Compound; Symmetry; Functional; Bulk modulus [GPa]
YAg2SbSe4; P2/m; DFT (r2SCAN); 62
HfMnCu2S4; I-42m; DFT (r2SCAN); 75
Ir2RuSc3; P-3m1; DFT (r2SCAN); 172
ScPt2Si; Cmcm; DFT (r2SCAN); 189
Sr2Pd4CuAs3; P-4m2; DFT (r2SCAN); 97
Pt3Rh2; I4/mmm; DFT (r2SCAN); 262
ScMn2Sr3O9; P-3m1; r2SCAN+U; 167
AlZnIr2; P4/mmm; DFT (r2SCAN); 243
Ru7Y4Ge6; Im-3m; DFT (r2SCAN); 153
VSb2Se4; C2/m; r2SCAN+rVV10; 27
beta-MgMoO4; C2/m; DFT (r2SCAN); 94
WHfSi; Pnma; DFT (r2SCAN); 211
AlZn2Rh4Hf; P4/mmm; DFT (r2SCAN); 203
Cu2BaP2Se6; P-1; r2SCAN+rVV10; 29
SnCu3Pt4; I4/mmm; DFT (r2SCAN); 207
PbSrSiO4; P2_12_12_1; DFT (r2SCAN); 72
InZr4C3; P6_3/mmc; DFT (r2SCAN); 160
Zn2MgSc2; P4/mbm; DFT (r2SCAN); 71
Al4Ag3; C2/m; DFT (r2SCAN); 100
Pt2GaSn; P21/m; DFT (r2SCAN); 142
AlCuIrNi; F-43m; DFT (r2SCAN); 217
CuAu-type BiNa; -; r2SCAN+rVV10; 34
Cu2MgSr2; P4/mbm; DFT (r2SCAN); 32
RhTaTe4; Pmn2_1; r2SCAN+rVV10; 38
Y8AsTe4S3; R-3m; r2SCAN+rVV10; 79
C8H12N2O4S2Zn; P2_1; r2SCAN+rVV10; 20
PtRuV2; Cmmm; DFT (r2SCAN); 244
ScSbSe3; R3m; r2SCAN+rVV10; 38
Ti3O5; P2/c; r2SCAN+U; 193
Co3Ge2; R-3m; DFT (r2SCAN); 153
NaOH·4H2O; P212121; r2SCAN+rVV10; 17
Cu4Mg2Sr3; C2/m; DFT (r2SCAN); 37